When the gas-phase dissociative ionization e⁻ + MgCl(OtBu) → Mg(OtBu)⁺ (rearranged) + Cl + 2 e⁻ is calculated with B2GP-PLYP-D3(BJ)//ωB97X-D3(BJ) (remark: not checked against measurements), the thermochemical threshold at 0 K is 11.85 eV.